Q: What does r2SCAN+SOC + Boltzmann transport with a constant relaxation time give for SrRu2Ge2 [I4/mmm, No. 139] (relaxed using the r2SCAN functional) (remark: the same calculation in r2SCAN missed its lab check on Hall coefficients for a constant mean free path; the mean Hall coefficient's sign depends on the scattering that is assumed)?
A: The 295 K ordinary Hall coeff. (low field, B along a, − for electrons, + for holes) is -5.57 ×10⁻¹⁰ m³/C, the low-field ordinary Hall coefficient RH at 295 K for B ∥ c is 10.4 ×10⁻¹⁰ m³/C and the directional mean of the ordinary Hall coefficient for ωcτ ≪ 1 at 295 K (RH < 0 for electrons) is -0.247 ×10⁻¹⁰ m³/C.

Task: estimate the LAK + Boltzmann transport with a constant relaxation time result for B2 YIn [Pm-3m, No. 221] (relaxed using the r2SCAN functional) (remark: the same calculation in r2SCAN missed its lab check on Hall coefficients for a constant mean free path).
Answer: 295 K ordinary Hall coeff. (low field, − for electrons, + for holes) -12.2 ×10⁻¹⁰ m³/C

Task: estimate the LAK + Boltzmann transport with a constant mean free path result for Sc3RuC4 [C2/m, No. 12] (r2SCAN-relaxed structure, b < c < a) (remark: the same calculation in r2SCAN missed its lab check; the mean Hall coefficient's sign depends on the scattering that is assumed; so anisotropic that a polycrystal's value can lie far from the mean).
Answer: directional mean of the ordinary Hall coefficient for ωcτ ≪ 1 at 295 K (RH < 0 for electrons) -1.27 ×10⁻¹⁰ m³/C

Task: estimate the r2SCAN + Boltzmann transport with a constant mean free path result for rock salt yttrium monotelluride [Fm-3m, No. 225] (relaxed using the r2SCAN functional) (remark: this method missed its lab check; without dispersion, so weakly bound layers or chains may lie too far apart; the lattice has imaginary phonons at 295 K in one or more functionals).
Answer: 295 K ordinary Hall coeff. (low field, − for electrons, + for holes) -2.92 ×10⁻¹⁰ m³/C

Task: estimate the LAK + Boltzmann transport with a constant relaxation time result for LaRu4Sb12 [Im-3, No. 204] (relaxed using the r2SCAN functional) (remark: the same calculation in r2SCAN missed its lab check on Hall coefficients for a constant mean free path).
Answer: 295 K ordinary Hall coeff. (low field, − for electrons, + for holes) 22.1 ×10⁻¹⁰ m³/C

Q: What does r2SCAN + Boltzmann transport with electron-phonon scattering give for RuSn2 [I4/mcm, No. 140] (remark: this method missed its lab check on Hall coefficients for a constant mean free path)?
A: The 295 K ordinary Hall coeff. (low field, B along a, − for electrons, + for holes) is 1.30 ×10⁻¹⁰ m³/C, the low-field ordinary Hall coefficient RH at 295 K for B ∥ c is -0.279 ×10⁻¹⁰ m³/C, the directional mean of the ordinary Hall coefficient for ωcτ ≪ 1 at 295 K (RH < 0 for electrons) is 0.773 ×10⁻¹⁰ m³/C and the 295 K Hall mobility calculated from directional means (phonon scattering only) is 3.6 cm2/V·s.

Task: estimate the r2SCAN+SOC + Boltzmann transport with a constant relaxation time result for TiRhSi [Pnma] (r2SCAN structure, axes b < a < c) (remark: the same calculation in r2SCAN missed its lab check on Hall coefficients for a constant mean free path; a component's sign depends on the scattering that is assumed).
Answer: 295 K ordinary Hall coeff. (low field, B along a, − for electrons, + for holes) 0.277 ×10⁻¹⁰ m³/C, ordinary Hall coefficient for B ∥ b and ωcτ ≪ 1 at 295 K (RH < 0 for electrons) 2.48 ×10⁻¹⁰ m³/C, low-field ordinary Hall coefficient RH at 295 K for B ∥ c 0.872 ×10⁻¹⁰ m³/C and directional mean of the ordinary Hall coefficient for ωcτ ≪ 1 at 295 K (RH < 0 for electrons) 1.21 ×10⁻¹⁰ m³/C

Q: What does r2SCAN+SOC + Boltzmann transport with a constant relaxation time give for Na2AuSn3 [P63/mmc, No. 194] (relaxed using the r2SCAN functional) (remark: the same calculation in r2SCAN missed its lab check on Hall coefficients for a constant mean free path; the mean Hall coefficient's sign depends on the scattering that is assumed)?
A: The 295 K ordinary Hall coeff. (low field, B along a, − for electrons, + for holes) is 8.68 ×10⁻¹⁰ m³/C, the low-field ordinary Hall coefficient RH at 295 K for B ∥ c is 41.6 ×10⁻¹⁰ m³/C and the directional mean of the ordinary Hall coefficient for ωcτ ≪ 1 at 295 K (RH < 0 for electrons) is 19.7 ×10⁻¹⁰ m³/C.

Q: What does LAK + Boltzmann transport with a constant relaxation time give for Zr5Sb4 [P63/mcm] (r2SCAN structure) (remark: the same calculation in r2SCAN missed its lab check on Hall coefficients for a constant mean free path; the mean Hall coefficient's sign depends on the scattering that is assumed; so anisotropic that a polycrystal's value can lie far from the mean)?
A: The 295 K ordinary Hall coeff. (low field, B along a, − for electrons, + for holes) is -9.59 ×10⁻¹⁰ m³/C, the low-field ordinary Hall coefficient RH at 295 K for B ∥ c is 6.88 ×10⁻¹⁰ m³/C and the directional mean of the ordinary Hall coefficient for ωcτ ≪ 1 at 295 K (RH < 0 for electrons) is -4.10 ×10⁻¹⁰ m³/C.

Q: What does r2SCAN + Boltzmann transport with a constant relaxation time give for NiSi2P3 [Imm2, No. 44] (r2SCAN-relaxed structure, a < c < b) (remark: this method missed its lab check on Hall coefficients for a constant mean free path; so anisotropic that a polycrystal's value can lie far from the mean)?
A: The 295 K ordinary Hall coeff. (low field, B along a, − for electrons, + for holes) is 35.4 ×10⁻¹⁰ m³/C, the ordinary Hall coefficient for B ∥ b and ωcτ ≪ 1 at 295 K (RH < 0 for electrons) is 5.04 ×10⁻¹⁰ m³/C, the low-field ordinary Hall coefficient RH at 295 K for B ∥ c is 5.77 ×10⁻¹⁰ m³/C and the directional mean of the ordinary Hall coefficient for ωcτ ≪ 1 at 295 K (RH < 0 for electrons) is 15.4 ×10⁻¹⁰ m³/C.

Task: estimate the r2SCAN+SOC + Boltzmann transport with a constant relaxation time result for La7Ni3 [P63mc, No. 186] (relaxed using the r2SCAN functional) (remark: the same calculation in r2SCAN missed its lab check on Hall coefficients for a constant mean free path).
Answer: 295 K ordinary Hall coeff. (low field, B along a, − for electrons, + for holes) 3.49 ×10⁻¹⁰ m³/C, low-field ordinary Hall coefficient RH at 295 K for B ∥ c -10.7 ×10⁻¹⁰ m³/C and directional mean of the ordinary Hall coefficient for ωcτ ≪ 1 at 295 K (RH < 0 for electrons) -1.24 ×10⁻¹⁰ m³/C

Q: What does r2SCAN+SOC + Boltzmann transport with a constant relaxation time give for La3Ru8B6 [Fmmm, No. 69] (structure optimized with r2SCAN, axes chosen so that c > b > a) (remark: the same calculation in r2SCAN missed its lab check on Hall coefficients for a constant mean free path; a component's sign depends on the scattering that is assumed)?
A: The 295 K ordinary Hall coeff. (low field, B along a, − for electrons, + for holes) is 1.28 ×10⁻¹⁰ m³/C, the ordinary Hall coefficient for B ∥ b and ωcτ ≪ 1 at 295 K (RH < 0 for electrons) is 2.50 ×10⁻¹⁰ m³/C, the low-field ordinary Hall coefficient RH at 295 K for B ∥ c is -1.73 ×10⁻¹⁰ m³/C and the directional mean of the ordinary Hall coefficient for ωcτ ≪ 1 at 295 K (RH < 0 for electrons) is 0.681 ×10⁻¹⁰ m³/C.

Task: estimate the LAK + Boltzmann transport with a constant relaxation time result for Nb7P4 [C2/m, No. 12] (r2SCAN-relaxed structure, b < c < a) (remark: the same calculation in r2SCAN missed its lab check on Hall coefficients for a constant mean free path).
Answer: directional mean of the ordinary Hall coefficient for ωcτ ≪ 1 at 295 K (RH < 0 for electrons) -4.32 ×10⁻¹⁰ m³/C

Q: What does LAK + Boltzmann transport with a constant relaxation time give for CaGa4 [I4/mmm, No. 139] (relaxed using the r2SCAN functional) (remark: the same calculation in r2SCAN missed its lab check on Hall coefficients for a constant mean free path; so anisotropic that a polycrystal's value can lie far from the mean)?
A: The 295 K ordinary Hall coeff. (low field, B along a, − for electrons, + for holes) is 2.48 ×10⁻¹⁰ m³/C, the low-field ordinary Hall coefficient RH at 295 K for B ∥ c is 4.26 ×10⁻¹⁰ m³/C and the directional mean of the ordinary Hall coefficient for ωcτ ≪ 1 at 295 K (RH < 0 for electrons) is 3.08 ×10⁻¹⁰ m³/C.

Task: estimate the r2SCAN + Boltzmann transport with a constant mean free path result for inverse perovskite Ba3PbO (relaxed using the r2SCAN functional) (remark: this method missed its lab check; without dispersion, so weakly bound layers or chains may lie too far apart; its Fermi surface is small, so slight doping could change this greatly; it has a gap, or nearly one, in some functional, so may be no metal; the mean Hall coefficient's sign depends on the scattering that is assumed; may not be converged; the bands' parts of the mean Hall coefficient nearly cancel, so unequal scattering could change even its sign).
Answer: 295 K ordinary Hall coeff. (low field, − for electrons, + for holes) -480 ×10⁻¹⁰ m³/C

Task: estimate the r2SCAN + Boltzmann transport with a constant mean free path result for CaCu5-type LaCu5 (relaxed using the r2SCAN functional) (remark: this method missed its lab check; a component's sign depends on the scattering that is assumed; so anisotropic that a polycrystal's value can lie far from the mean).
Answer: 295 K ordinary Hall coeff. (low field, B along a, − for electrons, + for holes) -0.684 ×10⁻¹⁰ m³/C, low-field ordinary Hall coefficient RH at 295 K for B ∥ c -7.28 ×10⁻¹⁰ m³/C and directional mean of the ordinary Hall coefficient for ωcτ ≪ 1 at 295 K (RH < 0 for electrons) -2.88 ×10⁻¹⁰ m³/C

Q: What does HSE06 + Boltzmann transport with a constant mean free path give for BaCu [P63/mmc, No. 194] (relaxed using the r2SCAN functional) (remark: the same calculation in r2SCAN missed its lab check; without dispersion, so weakly bound layers or chains may lie too far apart; a component's sign depends on the scattering that is assumed)?
A: The 295 K ordinary Hall coeff. (low field, B along a, − for electrons, + for holes) is -5.05 ×10⁻¹⁰ m³/C, the low-field ordinary Hall coefficient RH at 295 K for B ∥ c is -0.712 ×10⁻¹⁰ m³/C and the directional mean of the ordinary Hall coefficient for ωcτ ≪ 1 at 295 K (RH < 0 for electrons) is -3.61 ×10⁻¹⁰ m³/C.

Q: What does LAK + Boltzmann transport with a constant mean free path give for AlB2-type TiB2 [P6/mmm] (r2SCAN structure) (remark: the same calculation in r2SCAN missed its lab check)?
A: The 295 K ordinary Hall coeff. (low field, B along a, − for electrons, + for holes) is -20.8 ×10⁻¹⁰ m³/C, the low-field ordinary Hall coefficient RH at 295 K for B ∥ c is -13.6 ×10⁻¹⁰ m³/C and the directional mean of the ordinary Hall coefficient for ωcτ ≪ 1 at 295 K (RH < 0 for electrons) is -18.4 ×10⁻¹⁰ m³/C.

Q: What does r2SCAN + Boltzmann transport with a constant relaxation time give for Mg2Ir5BeB2 [P4/mbm, No. 127] (relaxed using the r2SCAN functional) (remark: this method missed its lab check on Hall coefficients for a constant mean free path; may not be converged; so anisotropic that a polycrystal's value can lie far from the mean)?
A: The 295 K ordinary Hall coeff. (low field, B along a, − for electrons, + for holes) is 0.988 ×10⁻¹⁰ m³/C, the low-field ordinary Hall coefficient RH at 295 K for B ∥ c is 1.57 ×10⁻¹⁰ m³/C and the directional mean of the ordinary Hall coefficient for ωcτ ≪ 1 at 295 K (RH < 0 for electrons) is 1.18 ×10⁻¹⁰ m³/C.

Task: estimate the LAK + Boltzmann transport with a constant relaxation time result for Ta2Co [I4/mcm] (r2SCAN structure) (remark: the same calculation in r2SCAN missed its lab check on Hall coefficients for a constant mean free path).
Answer: 295 K ordinary Hall coeff. (low field, B along a, − for electrons, + for holes) 2.27 ×10⁻¹⁰ m³/C, low-field ordinary Hall coefficient RH at 295 K for B ∥ c -2.30 ×10⁻¹⁰ m³/C and directional mean of the ordinary Hall coefficient for ωcτ ≪ 1 at 295 K (RH < 0 for electrons) 0.749 ×10⁻¹⁰ m³/C

Q: What does PBEsol + Boltzmann transport with a constant relaxation time give for PuNi3-type YIr3 (relaxed using the r2SCAN functional) (remark: the same calculation in r2SCAN missed its lab check on Hall coefficients for a constant mean free path)?
A: The 295 K ordinary Hall coeff. (low field, B along a, − for electrons, + for holes) is 2.46 ×10⁻¹⁰ m³/C, the low-field ordinary Hall coefficient RH at 295 K for B ∥ c is 2.48 ×10⁻¹⁰ m³/C and the directional mean of the ordinary Hall coefficient for ωcτ ≪ 1 at 295 K (RH < 0 for electrons) is 2.47 ×10⁻¹⁰ m³/C.

Q: What does r2SCAN+SOC + Boltzmann transport with a constant relaxation time give for Nb3AsTe3 [P63/m] (r2SCAN structure) (remark: the same calculation in r2SCAN missed its lab check on Hall coefficients for a constant mean free path; so anisotropic that a polycrystal's value can lie far from the mean)?
A: The 295 K ordinary Hall coeff. (low field, B along a, − for electrons, + for holes) is -29.7 ×10⁻¹⁰ m³/C, the low-field ordinary Hall coefficient RH at 295 K for B ∥ c is -19.4 ×10⁻¹⁰ m³/C and the directional mean of the ordinary Hall coefficient for ωcτ ≪ 1 at 295 K (RH < 0 for electrons) is -26.3 ×10⁻¹⁰ m³/C.

Task: estimate the LAK + Boltzmann transport with a constant mean free path result for cementite-type Pd3P (r2SCAN-optimized geometry with lattice parameters c < a < b) (remark: the same calculation in r2SCAN missed its lab check).
Answer: 295 K ordinary Hall coeff. (low field, B along a, − for electrons, + for holes) 0.894 ×10⁻¹⁰ m³/C, ordinary Hall coefficient for B ∥ b and ωcτ ≪ 1 at 295 K (RH < 0 for electrons) -1.69 ×10⁻¹⁰ m³/C, low-field ordinary Hall coefficient RH at 295 K for B ∥ c -1.74 ×10⁻¹⁰ m³/C and directional mean of the ordinary Hall coefficient for ωcτ ≪ 1 at 295 K (RH < 0 for electrons) -0.843 ×10⁻¹⁰ m³/C

Task: estimate the r2SCAN + Boltzmann transport with a constant relaxation time result for LaRu2Ge2 [I4/mmm, No. 139] (relaxed using the r2SCAN functional) (remark: this method missed its lab check on Hall coefficients for a constant mean free path; so anisotropic that a polycrystal's value can lie far from the mean).
Answer: 295 K ordinary Hall coeff. (low field, B along a, − for electrons, + for holes) 3.90 ×10⁻¹⁰ m³/C, low-field ordinary Hall coefficient RH at 295 K for B ∥ c 3.63 ×10⁻¹⁰ m³/C and directional mean of the ordinary Hall coefficient for ωcτ ≪ 1 at 295 K (RH < 0 for electrons) 3.81 ×10⁻¹⁰ m³/C

Q: What does r2SCAN + Boltzmann transport with a constant mean free path give for hafnium tin carbide MAX phase (relaxed using the r2SCAN functional) (remark: this method missed its lab check)?
A: The 295 K ordinary Hall coeff. (low field, B along a, − for electrons, + for holes) is -1.35 ×10⁻¹⁰ m³/C, the low-field ordinary Hall coefficient RH at 295 K for B ∥ c is -1.31 ×10⁻¹⁰ m³/C and the directional mean of the ordinary Hall coefficient for ωcτ ≪ 1 at 295 K (RH < 0 for electrons) is -1.33 ×10⁻¹⁰ m³/C.

Task: estimate the PBEsol + Boltzmann transport with a constant relaxation time result for tin triphosphide [R-3m, No. 166] (relaxed using the r2SCAN functional) (remark: the same calculation in r2SCAN missed its lab check on Hall coefficients for a constant mean free path).
Answer: 295 K ordinary Hall coeff. (low field, B along a, − for electrons, + for holes) -7.90 ×10⁻¹⁰ m³/C, low-field ordinary Hall coefficient RH at 295 K for B ∥ c -4.98 ×10⁻¹⁰ m³/C and directional mean of the ordinary Hall coefficient for ωcτ ≪ 1 at 295 K (RH < 0 for electrons) -6.93 ×10⁻¹⁰ m³/C

Task: estimate the LAK + Boltzmann transport with a constant mean free path result for AuSb2 [Pa-3] (r2SCAN structure) (remark: the same calculation in r2SCAN missed its lab check).
Answer: 295 K ordinary Hall coeff. (low field, − for electrons, + for holes) -1.08 ×10⁻¹⁰ m³/C

Task: estimate the r2SCAN+SOC + Boltzmann transport with a constant mean free path result for Ni13Ga9 [C2/m] (r2SCAN structure, axes b < c < a) (remark: the same calculation in r2SCAN missed its lab check).
Answer: directional mean of the ordinary Hall coefficient for ωcτ ≪ 1 at 295 K (RH < 0 for electrons) -0.473 ×10⁻¹⁰ m³/C

Task: estimate the r2SCAN+SOC + Boltzmann transport with a constant mean free path result for ScRu3C [Pm-3m, No. 221] (relaxed using the r2SCAN functional) (remark: the same calculation in r2SCAN missed its lab check).
Answer: 295 K ordinary Hall coeff. (low field, − for electrons, + for holes) 2.06 ×10⁻¹⁰ m³/C

Task: estimate the HSE06 + Boltzmann transport with a constant relaxation time result for CrB-type strontium monosilicide (r2SCAN-optimized geometry with lattice parameters c < a < b) (remark: the same calculation in r2SCAN missed its lab check on Hall coefficients for a constant mean free path; the mean Hall coefficient's sign depends on the scattering that is assumed; so anisotropic that a polycrystal's value can lie far from the mean).
Answer: 295 K ordinary Hall coeff. (low field, B along a, − for electrons, + for holes) -14.0 ×10⁻¹⁰ m³/C, ordinary Hall coefficient for B ∥ b and ωcτ ≪ 1 at 295 K (RH < 0 for electrons) 38.5 ×10⁻¹⁰ m³/C, low-field ordinary Hall coefficient RH at 295 K for B ∥ c 10.2 ×10⁻¹⁰ m³/C and directional mean of the ordinary Hall coefficient for ωcτ ≪ 1 at 295 K (RH < 0 for electrons) 11.6 ×10⁻¹⁰ m³/C

Task: estimate the r2SCAN + Boltzmann transport with a constant mean free path result for ZrIn3 [I4/mmm] (r2SCAN structure) (remark: this method missed its lab check; the bands' parts of the mean Hall coefficient nearly cancel, so unequal scattering could change even its sign; so anisotropic that a polycrystal's value can lie far from the mean).
Answer: 295 K ordinary Hall coeff. (low field, B along a, − for electrons, + for holes) -1.40 ×10⁻¹⁰ m³/C, low-field ordinary Hall coefficient RH at 295 K for B ∥ c -1.25 ×10⁻¹⁰ m³/C and directional mean of the ordinary Hall coefficient for ωcτ ≪ 1 at 295 K (RH < 0 for electrons) -1.35 ×10⁻¹⁰ m³/C

Q: What does r2SCAN + Boltzmann transport with a constant relaxation time give for HfSb [P213, No. 198] (relaxed using the r2SCAN functional) (remark: this method missed its lab check on Hall coefficients for a constant mean free path; the mean Hall coefficient's sign depends on the scattering that is assumed)?
A: The 295 K ordinary Hall coeff. (low field, − for electrons, + for holes) is -0.521 ×10⁻¹⁰ m³/C.